- NaSr2LaTi4O12 [P-42m], +0.8% biaxial strain in the (001) plane: DFT (PBE) E_strain 1.291 meV atom⁻¹, average of the two in-plane principal stresses (tension taken as positive) 2.369 GPa
- TiWN (titanium tungsten nitride) [P31m], +2.4% biaxial strain in the (0001) plane, other dimensions held: PET-MAD-S 1.6 (machine-learned potential) E_strain 23.57 meV atom⁻¹, average of the two in-plane principal stresses (tension taken as positive) 12.97 GPa
- Hg4Te3Se [P-43m], +0.8% uniaxial strain along [110]: PET-OMAD-S (machine-learned potential) E_strain 0.116 meV atom⁻¹, stress along the uniaxial loading direction (positive for tension) 0.188 GPa
- Cu2ZnO4 (copper zinc oxide) [I41/amd], -1% biaxial strain in the (100) plane: DFT (PBEsol) E_strain 1.546 meV atom⁻¹, average of the two in-plane principal stresses (tension taken as positive) -1.921 GPa